Computed values

Crystal  Space group  System  Functional  Remark  Result
MnPd  P4/mmm  +3% equibiaxial strain in (001)  DFT-PBEsol  not the ground state  magnetic moment per atom 2.2 μ_B/atom
TiNb2In  P42/mmc  -  hybrid DFT (HSE06)  without LO-TO splitting  maximum zone-center phonon frequency (no LO-TO splitting) 294 1/cm
Ga7AlN4P4  P3m1  -  PET-OMat-S (machine-learned potential)  -  lowest Γ-point phonon frequency excluding acoustic modes (imaginary reported as negative) 39.22 1/cm
Ti4Se3S  C2  -  DFT-PBEsol  -  calculated Eg 0.0 eV
TiTaGe2Si2  F222  -  DFT (LDA)  -  volume per atom 15 Å^3/atom
SrAg3Al2  P6/mmm  under uniaxial strain of +3% in the [0001] direction, other dimensions fixed  DFT (r2SCAN)  -  average distance from each atom to its closest neighbor 2.858 Å; minimum first-shell coordination distance d_min of Ag 2.761 Å; largest Ag–ligand distance in the first coordination shell 2.896 Å
CuGa2Te4  P-42m  -  DFT (r2SCAN)  -  volume per atom 30 Å^3/atom
HgAl2Po4  I-4  +1% equibiaxial strain in (001)  hybrid DFT (HSE06)  -  volume per atom 36 Å^3/atom
Sn3Ge2Si7  P3m1  -1% biaxial strain in the (11-20) plane  HISS+SOC  -  calculated minimum direct energy gap 0.876 eV
Y2FeC2  C2/m  -1.5% equibiaxial strain in (001)  DFT-PBEsol  -  volume per atom 15 Å^3/atom
Rb2CaBr4  I4/mmm  -  DFT-PBEsol  -  θD from the mean sound velocity 146.9 K
V6CrRu  Cmmm  under 5 GPa  BEEF-vdW  -  electronic DOS in a window of about ±0.2 eV centered on the Fermi energy 1.068 states/eV per atom
Zn2CdHgSe4  I-42m  -  HSEsol  -  volume per atom 25 Å^3/atom
Al2GeSe  I-42d  -1.6% equibiaxial strain in (001)  hybrid DFT (HSE06)  -  out-of-plane strain ε⊥ for the (001) orientation 1.430 %
VHfSe3Te  Pm  -  rev-vdW-DF2  -  magnetic moment per atom 0.2 μ_B/atom
Nb15Ga  Pm-3m  -  OFR2  doubtful: it includes the strain energy of another functional's geometry  ΔHf 0.0 eV atom⁻¹
Ag3Sn  Imm2  -  hybrid DFT (HSE06)  -  electronic DOS in a window of about ±0.2 eV centered on the Fermi energy 0.248 states/eV per atom; mean Fermi speed 11.13 10⁵ m/s
InAl2C  P63/mmc  under 6 GPa  r2SCAN+rVV10  -  calculated Eg 0.0 eV
HfZrO4  Cmmm  -  DFT (r2SCAN)  -  ΔHf -3.8 eV atom⁻¹
Ga4N2PAs  P3m1  P3m1 order with 10% unlike pairs  hybrid DFT (HSE06)  -  electronic DOS in a window of about ±0.4 eV centered on the Fermi energy 0.039 states/eV per atom
1T-niobium disulphide  -  under uniaxial strain of -1.5% in the [0001] direction  PBEsol+DMFT  -  maximum dynamically screened moment of a d shell in the paramagnetic state 0.148 μB; maximum instantaneous local moment of a d shell 1.675 μB; quasiparticle mass enhancement 1.115
VCo3  P63/mmc  -3% equibiaxial strain in (0001)  MEAM (force field)  -  strain energy per atom 20.88 meV atom⁻¹; average of the two in-plane principal stresses (tension taken as positive) -10.53 GPa
MgZnAl4O8  F-43m  at 8 GPa  MS1  -  calculated Eg 5.3 eV
URhP2  P4/nmm  -  DFT (LDA)  -  electronic DOS in a window of about ±0.2 eV centered on the Fermi energy 1.215 states/eV per atom